| Crystal | Space group | experiment | Functional | Remark | Polycrystalline longitudinal elastic wave velocity v_l [km/s] | Polycrystalline shear wave velocity [km/s] | Elastic-constant Debye temperature T_D [K] |
|---|---|---|---|---|---|---|---|
| CaLu2O4 | Fd-3m | - | SevenNet-0 (machine-learned potential) | - | 5.023 | 2.552 | 344.8 |
| B1 InP | - | InP (zincblende, F-43m): longitudinal speed of sound 5.13 km/s (300 K), transverse speed of sound 3.1 km/s (300 K), Debye temperature 420 K (273 K, calorimetric) | GFN1-xTB (tight binding) | - | 5.278 | 2.907 | 354.9 |
| TaCo7 | Fm-3m | - | EAM (force field) | - | 5.156 | 2.567 | 375.7 |
| SrCaY4O8 | F-43m | - | MACE-MPA-0 (machine-learned potential) | - | 6.158 | 3.143 | 410.1 |
| Co2Sn3Pb | Pn-3m | - | PET-OMat-S (machine-learned potential) | - | 3.544 | 1.735 | 211.6 |
| SrB2O4 | Cccm | - | DFT-PBEsol | - | 6.773 | 3.820 | 574.4 |
| Cs4Ta3NbO12 | Im-3m | - | SevenNet-0 (machine-learned potential) | - | 6.420 | 3.783 | 514.4 |
| TlUF6 | R-3 | - | DFT-PBEsol | doubtful | 1.836 | 1.004 | 127.9 |
| SrAu4Sn | F-43m | - | DFT-PBEsol | - | 3.228 | 1.423 | 173.9 |
| antiperovskite Sr3SnO | Pm-3m | - | PET-MAD-S 1.6 (machine-learned potential) | - | 4.519 | 2.747 | 299.8 |
| MnFePtCo | Imm2 | - | DFT-PBEsol | - | 5.204 | 3.049 | 441.4 |
| LiVRuSi | F-43m | - | SG4 | - | 7.204 | 4.009 | 577.8 |
| La6In2N | Fm-3m | - | PET-OMat-S (machine-learned potential) | - | 3.151 | 1.712 | 182.5 |
| PdNi2Cd | P4/mmm | - | DFT-PBEsol | - | 4.859 | 2.343 | 329.3 |
| Ba6SnO8 | Fm-3m | - | rigid-ion Morse (force field) | - | 4.227 | 2.397 | 288.1 |
| Fe2Co5Ni5 | C2/m | - | DFT-PBEsol | - | 6.355 | 3.414 | 517.8 |